First-principles data

[PBEsol] Cu2 Mg1 Si1 Te4 in I-4: crystal density = 5.251 g/cm^3, nearest-neighbor distance averaged over all atoms = 2.575 Å, a-axis lattice constant = 6.011 Å, length of lattice vector c = 12.07 Å, Si-site bond length averaged over the 4 nearest neighbours = 2.562 Å
[PBE] Li2PbNAs in P4/mmm (remark: without LO-TO splitting): highest phonon wavenumber at q = 0 (without LO–TO splitting) = 512 cm⁻¹
[PBE0@PBE] ordered Ba0.5Sr0.5Bi2O6 in P2/m: computed Eg^dir = 3.527 eV
[r2SCAN+rVV10] MnGa in P213 (remark: doubtful: it includes the strain energy of another functional's geometry): formation energy per atom = -0.15 eV atom⁻¹
[r2SCAN] Ba1 O3 Pb1 in Imma, -0.5% uniaxial strain along [100]: computed electronic band gap = 0.29 eV
[PBE] ordered CuIn0.5Al0.5O2 in P-3m1, -1.5% uniaxial strain along [0001], other dimensions held: E_strain = 3.788 meV/atom, applied uniaxial stress (σ > 0 for tension) = -6.356 GPa
[MACE-MPA-0 (machine-learned potential)] Cd1 O3 Zn2 in I-4m2: average volume per atom = 13.8 Å3/atom
[PBEsol] wurtzite CdS in P63mc, +2% biaxial strain in the (0001) plane, other dimensions held: lowest zone-center optical phonon frequency (negative if imaginary) = 46.63 cm⁻¹
[SevenNet-0 (machine-learned potential)] TiTaNbCo9 in Amm2, +2% uniaxial strain along [100]: E_strain = 1.419 meV/atom, applied uniaxial stress (σ > 0 for tension) = 1.917 GPa
[HSE06] Mo1 S2, nanosheet, +2% uniaxial strain along a shortest lattice vector, other dimensions held: electron affinity (EA) = 4.38 eV
[AIREBO (force field)] C, nanosheet, +2.25% uniaxial strain in its plane, at right angles to a shortest lattice vector, other dimensions held: E_strain = 13.16 meV/atom, uniaxial membrane stress (negative in compression) = 7.413 N/m
[PBEsol] ordered Sn0.7Si0.3 in Imm2, -2% biaxial strain in the (001) plane: density of electronic states g(E) within roughly 0.2 eV on either side of the Fermi level = 0.500 states/eV per atom, E_strain = 3.689 meV/atom, mean in-plane normal stress in the tension-positive convention = -1.313 GPa
[PET-MAD-S 1.6 (machine-learned potential)] ordered Ga0.5Al0.5As0.875Sb0.125 in Pm: average volume per atom = 23.6 Å3/atom
[PBEsol] B1 Fe1 Ni1 in Ima2, at 16 GPa: computed electronic band gap = 0.00 eV
[MACE-MPA-0 (machine-learned potential)] As2 Mn2 Sr1 in P-3m1: formation energy per atom = -0.48 eV atom⁻¹
[PET-OMat-S (machine-learned potential)] α-NiS, +1.5% uniaxial strain along [1-100], other dimensions held: E_strain = 1.502 meV/atom, applied uniaxial stress (σ > 0 for tension) = 2.439 GPa